{"compound": "amorphous InGaZnO4 (cooled at 270 K/ps)", "system": "In atom (bonded to 6 O; 2.66 Å from the defect) at interstitial H (charge -1; as a hydroxyl; nearest metals Ga at 2.4 Å, In at 2.5 Å, Zn at 2.6 Å, In at 2.7 Å and Zn at 2.7 Å)", "method": "LAK on r2SCAN geometries", "remark": "such values missed their lab check, which had only other elements; a learned potential made the glass; it may ionize in a larger cell; metals trap two of the electrons, and in HSE06 such forms are almost never as stable as charge +1; includes a lasting rearrangement of the glass; the sign means little, as η is near 1", "¹¹⁵In C_Q [MHz]": -169}